Simulation summary

- GeSi5 (I-4m2, No. 119), -2.25% biaxial strain in the (001) plane: SevenNet-0 (machine-learned potential) atomic volume 20.4 Å3/atom
- Ir7Pt (Cmmm), +2.4% biaxial strain in the (010) plane: vdW-DF-C09 theoretical band gap Eg 0.00 eV
- Au2In3Sn (R3m): DFT (PBEsol) density of states within about 0.4 eV of the Fermi energy 0.339 states/eV per atom
- NbTaCs2O6 (P4/mmm, No. 123): DFT (PBEsol) ΔEf -2.46 eV atom⁻¹